Calculated properties

| Formula | Symmetry | System | Theory | Result |
|---|---|---|---|---|
| Fe2Mn | #164 | - | MS0 | average DOS within approximately ±0.4 eV of the Fermi level 0.720 states/eV per atom; spin polarisation in the vicinity of the Fermi level 27.05 %; largest atomic spin magnetic moment 2.189 μ_B |
| YRh2NiB | #10 | Ag dopant on a Ni site, site fraction 1/6 | optB88-vdW | average DOS within approximately ±0.4 eV of the Fermi level 0.295 states/eV per atom |
| Zr4Co7Ge6 | #229 | neutral vacancy on the Zr sublattice, 34-atom simulation cell | MS2 | average DOS within approximately ±0.4 eV of the Fermi level 0.509 states/eV per atom |
| Ti3SiCN | #164 | neutral interstitial B atom, 48-atom simulation cell | DFT-HSE06 | average DOS within approximately ±0.4 eV of the Fermi level 0.279 states/eV per atom |
| Hf3Zr2TiGe3 | #38 | - | DFT-r2SCAN | average DOS within approximately ±0.4 eV of the Fermi level 0.557 states/eV per atom; enthalpy of mixing ΔH_mix from the P-62m end members HfTiGe and HfZrGe 10.93 meV/atom |
| Sr2Ni4AlGe3 | #115 | - | DFT-HSE06 | average DOS within approximately ±0.4 eV of the Fermi level 0.508 states/eV per atom |
| Ti2Co4GaAl | #123 | - | DFT-PBEsol | average DOS within approximately ±0.4 eV of the Fermi level 0.575 states/eV per atom; spin polarisation in the vicinity of the Fermi level 39.67 %; largest atomic spin magnetic moment 0.573 μ_B |
| TaMoNiAl | #216 | Re dopant on a Mo site, with 12.5% rhenium | DFT-HSE06 | average DOS within approximately ±0.4 eV of the Fermi level 0.255 states/eV per atom |